The (101) facet of IrRu2Si3 (P4/mmm) (5.6 Å thin film) was studied in mBEEF (remark: doubtful: it includes the strain energy of another functional's geometry), where its E_surf equals 1.97 J/m².
Within r2SCAN+rVV10, the (11-20) surface of PtNi3Cu2Al4 (P3m1) (8.0 Å film) is found to have an E_surf of 1.87 J/m².
Within MACE-MPA-0 (machine-learned potential), the (110) surface of LiGaO2 (I-42d) (6.3 Å film) is found to have an E_surf of 1.19 J/m².
The (11-20) surface of TiAgIn (P63/mmc) (9.3 Å film) was studied in PET-OMAD-S (machine-learned potential), where its E_surf equals 1.23 J/m².
Within r2SCAN+D3(BJ), the (110) facet of MoMg3N4 (C2/m) (11.2 Å thin film) is found to have an E_surf of 2.22 J/m².
Within PET-OMAD-S+D3(BJ) (machine-learned potential), the (010) surface of YWN3 (Pmc21) (17.7 Å film) is found to have an E_surf of 1.62 J/m².
The (11-20) facet of In4Ag2RhBa (R-3m) (11.5 Å thin film) was studied in r2SCAN+SOC (remark: doubtful: it includes the strain energy of another functional's geometry), where its E_surf equals 0.65 J/m².
The (11-20) facet of Ag3Te (P63/mmc) (9.2 Å thin film) was studied in PET-MAD-S 1.6 (machine-learned potential), where its E_surf equals 0.46 J/m².
Within DFT-r2SCAN, the (101) facet of RhMo2V3 (P4/mmm) (8.6 Å thin film) is found to have an E_surf of 2.96 J/m².
The (100) facet of PdV (P4/nmm) (18.3 Å thin film) was studied in PET-OMat-S (machine-learned potential), where its E_surf equals 1.92 J/m².
The (100) facet of MnAl (manganese aluminum) (Pmma) (21.3 Å thin film) was studied in PET-OMat-S (machine-learned potential), where its E_surf equals 1.59 J/m².
The (11-20) facet of RbBiF6 (rubidium hexafluorobismuthate) (R-3) (3.9 Å thin film) was studied in HISS (remark: doubtful: it includes the strain energy of another functional's geometry), where its E_surf equals 0.07 J/m².
The (100) facet of Ni6Pd2Fe (C2/m) (10.2 Å thin film) was studied in vdW-DF-cx (remark: doubtful: it includes the strain energy of another functional's geometry), where its E_surf equals 3.15 J/m².
The (101) facet of Ag2HgI4 (silver tetraiodomercurate) (I-42m) (5.7 Å thin film) was studied in DFT (LDA) (remark: doubtful: it includes the strain energy of another functional's geometry), where its E_surf equals 0.16 J/m².
The (10-10) surface of Au3Cu2Zn3 (P-62m) (6.0 Å film) was studied in PET-OMat-S (machine-learned potential), where its E_surf equals 0.88 J/m².
Within DFT-HSE06, the (100) surface of PtGaSi (P4/nmm) (10.3 Å film) (remark: doubtful: it includes the strain energy of another functional's geometry) is found to have an E_surf of 1.23 J/m².